Simulation summary

SnHf3 [Cmcm, orthorhombic]; r²SCAN; density of electronic states g(E) within roughly 0.2 eV on either side of the Fermi level: 0.689 states/eV per atom
Mo5Ta3 [P4/mmm, tetragonal]; SG4; density of electronic states g(E) within roughly 0.2 eV on either side of the Fermi level: 0.488 states/eV per atom
Ir3Ru3V2 [R-3m, rhombohedral], applied [0001]–[11-20] shear of +1.8%; SOGGA; density of electronic states g(E) within roughly 0.2 eV on either side of the Fermi level: 0.756 states/eV per atom; E_strain: 2.338 meV atom⁻¹; σ_shear: 3.119 GPa
Ti2Co2Pd2GaAl [P-4m2]; PBEsol; density of electronic states g(E) within roughly 0.2 eV on either side of the Fermi level: 0.886 states/eV per atom; degree of spin polarisation around EF: -7.71 %; maximum site-projected spin moment: 0.461 Bohr magnetons